GaN, Ca–B complex (CaGa–BGa), charge -1, atom: B with 3 N at 1.46 to 1.56 Å, part of the defect | r2SCAN ΔSCF (remark: such values missed their lab check, which had only other elements) | B 1s core-level binding energy shift relative to substitutional B on the Ga site in charge state 0 -0.74 eV | initial-state contribution to the B 1s core-level shift relative to substitutional B on the Ga site in charge state 0 -0.83 eV | core-hole screening contribution to the B 1s binding-energy shift with respect to substitutional B_Ga with charge 0 0.09 eV